Calculated properties

At the PBE+D3(BJ) level, BeZn2F6 (C222) (remark: doubtful: it includes the strain energy of another functional's geometry) shows a ΔE_mix vs. P6222 BeF2 and P6222 ZnF2 of -20.21 meV per atom.